DFT results

| formula | space group | case | functional | result |
|---|---|---|---|---|
| Ca4Ta3NbN8 | R-3m | - | DFT (PBEsol) | logarithmically averaged phonon energy ħω_log 23.6 meV; London magnetic penetration depth of the defect-free crystal 54 nm; clean-limit coherence length 34 nm; superconducting gap variation over the Fermi surface 29 %; λ × mean-squared phonon energy 1211 meV² |
| Y3Ni2B6 | Immm | - | DFT (PBEsol) | logarithmically averaged phonon energy ħω_log 36.8 meV; London magnetic penetration depth of the defect-free crystal 58 nm; clean-limit coherence length 1089 nm; λ × mean-squared phonon energy 833 meV² |
| C<sub>4</sub>Sc<sub>3</sub>Tc | Immm, No. 71 | - | r2SCAN meta-GGA | logarithmically averaged phonon energy ħω_log 46.4 meV; clean-limit London penetration depth (r2SCAN) 88 nm; coherence length ξ of the defect-free superconductor calculated with the r2SCAN functional 967 nm; superconducting gap variation over the Fermi surface (r2SCAN) 123 %; twice the first moment of the Eliashberg function α²F(ω) in r2SCAN 1258 meV² |
| RuSiV<sub>2</sub> | Pma2, No. 28 | spin-orbit: if heavy | r2SCAN meta-GGA | logarithmically averaged phonon energy ħω_log 26.9 meV; r2SCAN London penetration depth λ<sub>L</sub> in the clean limit, including any SOC correction 55 nm; intrinsic coherence length ξ<sub>0</sub> (r²SCAN, SOC-corrected where applicable) 448 nm; λ × mean-squared phonon energy from r2SCAN (SOC correction included, if any) 369 meV² |
| Mo<sub>2</sub>S<sub>6</sub>Ta | P6<sub>3</sub>/mcm, No. 193 | - | r2SCAN meta-GGA | logarithmically averaged phonon energy ħω_log 21.9 meV; clean-limit London penetration depth (r2SCAN) 105 nm; coherence length ξ of the defect-free superconductor calculated with the r2SCAN functional 326 nm; superconducting gap variation over the Fermi surface (r2SCAN) 45 %; twice the first moment of the Eliashberg function α²F(ω) in r2SCAN 312 meV² |
| C<sub>3</sub>NbSc<sub>2</sub> | Immm, No. 71 | spin-orbit: if heavy | r2SCAN meta-GGA | logarithmically averaged phonon energy ħω_log 35.7 meV; r2SCAN London penetration depth λ<sub>L</sub> in the clean limit, including any SOC correction 49 nm; intrinsic coherence length ξ<sub>0</sub> (r²SCAN, SOC-corrected where applicable) 647 nm; relative spread of the superconducting gap over the Fermi surface (r2SCAN, with any SOC correction) 115 %; λ × mean-squared phonon energy from r2SCAN (SOC correction included, if any) 878 meV² |
| H<sub>5</sub>P<sub>2</sub>Pd<sub>12</sub> | P4mm, No. 99 | - | DFT (PBEsol) | logarithmically averaged phonon energy ħω_log 25.5 meV; London magnetic penetration depth of the defect-free crystal 50 nm; clean-limit coherence length 452 nm; superconducting gap variation over the Fermi surface 133 %; λ × mean-squared phonon energy 733 meV² |
| C<sub>5</sub>Li | Cmmm, No. 65 | spin-orbit: if heavy | r2SCAN meta-GGA | logarithmically averaged phonon energy ħω_log 76.3 meV; r2SCAN London penetration depth λ<sub>L</sub> in the clean limit, including any SOC correction 41 nm; intrinsic coherence length ξ<sub>0</sub> (r²SCAN, SOC-corrected where applicable) 517 nm; relative spread of the superconducting gap over the Fermi surface (r2SCAN, with any SOC correction) 32 %; λ × mean-squared phonon energy from r2SCAN (SOC correction included, if any) 6785 meV² |
| Ti3VSi4 | Pm | - | r2SCAN meta-GGA | logarithmically averaged phonon energy ħω_log 27.0 meV; twice the first moment of the Eliashberg function α²F(ω) in r2SCAN 323 meV² |
| N<sub>8</sub>TaZr<sub>7</sub> | Fm-3m, No. 225 | - | DFT (PBEsol) | logarithmically averaged phonon energy ħω_log 26.8 meV; London magnetic penetration depth of the defect-free crystal 33 nm; clean-limit coherence length 62 nm; superconducting gap variation over the Fermi surface 42 %; λ × mean-squared phonon energy 1145 meV² |
| IrLi<sub>4</sub>N<sub>2</sub> | P6<sub>3</sub>/mmc, No. 194 | - | r2SCAN meta-GGA | logarithmically averaged phonon energy ħω_log 28.5 meV; twice the first moment of the Eliashberg function α²F(ω) in r2SCAN 279 meV² |
| rock-salt NTi | - | - | DFT (PBEsol) | logarithmically averaged phonon energy ħω_log 36.2 meV; London magnetic penetration depth of the defect-free crystal 32 nm; clean-limit coherence length 71 nm; superconducting gap variation over the Fermi surface 41 %; λ × mean-squared phonon energy 1252 meV² |
| CaSi<sub>2</sub>Zn<sub>9</sub> | I4<sub>1</sub>/amd, No. 141 | - | DFT (PBEsol) | logarithmically averaged phonon energy ħω_log 8.1 meV; London magnetic penetration depth of the defect-free crystal 64 nm; clean-limit coherence length 151 nm; superconducting gap variation over the Fermi surface 34 %; λ × mean-squared phonon energy 169 meV² |
| Be<sub>2</sub>C<sub>5</sub>Ti<sub>4</sub> | P-3m1, No. 164 | - | r2SCAN meta-GGA | logarithmically averaged phonon energy ħω_log 51.9 meV; twice the first moment of the Eliashberg function α²F(ω) in r2SCAN 766 meV² |
| C<sub>3</sub>Nb<sub>2</sub>Zr | Immm, No. 71 | - | DFT (PBEsol) | logarithmically averaged phonon energy ħω_log 32.5 meV; London magnetic penetration depth of the defect-free crystal 41 nm; clean-limit coherence length 101 nm; superconducting gap variation over the Fermi surface 25 %; λ × mean-squared phonon energy 1243 meV² |
| B1 InSe | - | - | DFT (PBEsol) | logarithmically averaged phonon energy ħω_log 9.1 meV; London magnetic penetration depth of the defect-free crystal 42 nm; clean-limit coherence length 79 nm; superconducting gap variation over the Fermi surface 22 %; λ × mean-squared phonon energy 118 meV² |
| Zr6ON2 | Pnnm | - | DFT (PBEsol) | logarithmically averaged phonon energy ħω_log 23.4 meV; London magnetic penetration depth of the defect-free crystal 105 nm; clean-limit coherence length 66 nm; superconducting gap variation over the Fermi surface 45 %; λ × mean-squared phonon energy 520 meV² |
| C49 Si<sub>2</sub>Ti | - | spin-orbit: if heavy | r2SCAN meta-GGA | logarithmically averaged phonon energy ħω_log 32.2 meV; λ × mean-squared phonon energy from r2SCAN (SOC correction included, if any) 268 meV² |
| B<sub>12</sub>MoNb<sub>5</sub> | P6/mmm, No. 191 | - | DFT (PBEsol) | logarithmically averaged phonon energy ħω_log 22.5 meV; London magnetic penetration depth of the defect-free crystal 43 nm; clean-limit coherence length 23 nm; superconducting gap variation over the Fermi surface 48 %; λ × mean-squared phonon energy 1485 meV² |
| C<sub>2</sub>TiW | R-3m, No. 166 | - | DFT (PBEsol) | logarithmically averaged phonon energy ħω_log 20.8 meV; London magnetic penetration depth of the defect-free crystal 47 nm; clean-limit coherence length 58 nm; superconducting gap variation over the Fermi surface 52 %; λ × mean-squared phonon energy 1101 meV² |
| B<sub>2</sub>LaRh<sub>3</sub> | P6/mmm, No. 191 | - | DFT (PBEsol) | logarithmically averaged phonon energy ħω_log 15.9 meV; London magnetic penetration depth of the defect-free crystal 50 nm; clean-limit coherence length 86 nm; superconducting gap variation over the Fermi surface 78 %; λ × mean-squared phonon energy 515 meV² |
| ScTi4N5 | I4/m | spin-orbit: if heavy | r2SCAN meta-GGA | logarithmically averaged phonon energy ħω_log 34.3 meV; r2SCAN London penetration depth λ<sub>L</sub> in the clean limit, including any SOC correction 41 nm; intrinsic coherence length ξ<sub>0</sub> (r²SCAN, SOC-corrected where applicable) 49 nm; relative spread of the superconducting gap over the Fermi surface (r2SCAN, with any SOC correction) 39 %; λ × mean-squared phonon energy from r2SCAN (SOC correction included, if any) 1260 meV² |
| BeLi | Fd-3m, No. 227 | spin-orbit: if heavy | r2SCAN meta-GGA | logarithmically averaged phonon energy ħω_log 36.4 meV; r2SCAN London penetration depth λ<sub>L</sub> in the clean limit, including any SOC correction 30 nm; intrinsic coherence length ξ<sub>0</sub> (r²SCAN, SOC-corrected where applicable) 209 nm; relative spread of the superconducting gap over the Fermi surface (r2SCAN, with any SOC correction) 19 %; λ × mean-squared phonon energy from r2SCAN (SOC correction included, if any) 918 meV² |
| N<sub>7</sub>Ti<sub>8</sub> | Fmmm, No. 69 | - | DFT (PBEsol) | logarithmically averaged phonon energy ħω_log 39.9 meV; London magnetic penetration depth of the defect-free crystal 60 nm; clean-limit coherence length 166 nm; superconducting gap variation over the Fermi surface 51 %; λ × mean-squared phonon energy 1060 meV² |